Computed values

At the r²SCAN+rVV10 level, tetragonal LiKCs2Br4 (space group I-42m) shows a formation energy of -1.9 eV per atom.